DFT results

formula; space group; case; functional; remark; substitutional energy [eV]
tetragonal Hg2ZnTe3; I-4m2; Sb atom occupying a Te lattice site (next to 4 Hg), 1-in-15 replacement; r2SCAN+D4+SOC; doubtful: it includes the strain energy of another functional's geometry; 0.90
KNaEuNbO5; P4/nmm; Sn substituting for Nb, 1 in 4; hybrid DFT (HSE06); doubtful: it includes the strain energy of another functional's geometry; 8.04
rhombohedral Ga2Al3As2Sb3; R3m; Sn atom occupying an Al lattice site (next to 3 As and 1 Sb), 1-in-12 replacement; DFT (LDA); doubtful: it includes the strain energy of another functional's geometry; 1.02
AgAlO2; P63/mmc; B substituting for Al, 1 in 8; optPBE-vdW; -; 4.17
monoclinic Pb3Sn2S3Te2; Cm; P atom occupying a S lattice site (next to 5 Pb and 1 Sn), 1-in-9 replacement; r2SCAN+rVV10; doubtful; 1.53
TeSe2; -; S substituting for Se in a sheet, 1 in 24; N12; doubtful: it includes the strain energy of another functional's geometry; 0.21
rhombohedral BiAlO3; R3c; Pt substituting for Bi, 1 in 8; r2SCAN+rVV10; -; 4.33
AlB2-type TiB2; P6/mmm; Sn atom occupying a Ti lattice site, 1-in-8 replacement; hybrid DFT (HSE06); -; 8.25
HP2-SiS2; -; Ru atom occupying a Si lattice site (site 1 of 3), 1-in-12 replacement; hybrid DFT (HSE06); -; 2.30
zincblende AlSb; -; Nb atom occupying an Al lattice site, 1-in-16 replacement; DFT (LDA); -; 2.80
tetragonal La5Cu2Bi; I4/mcm; Sn atom occupying a Bi lattice site, 1-in-4 replacement; DFT (r2SCAN); -; 0.37
orthorhombic NbMo2ReS8; Pmm2; As atom occupying a S lattice site (next to 1 Mo and 2 Re), 1-in-16 replacement; rVV10; -; 0.42
Ni8In2P; P4/mmm; As substituting for P, 1 in 4; hybrid DFT (HSE06); -; 1.01
As2Se3; -; S atom occupying a Se lattice site (3-fold site) in a sheet, 1-in-27 replacement; DFT-PBEsol; -; 0.04
orthorhombic CaSiN2; Pna2_1; O atom occupying a N lattice site (site 1 of 2), 1-in-16 replacement; BLYP; doubtful: it includes the strain energy of another functional's geometry; -0.51
B2 VRu; -; Y atom occupying a vanadium lattice site, 1-in-16 replacement; MACE-MPA-0 (machine-learned potential); -; 0.55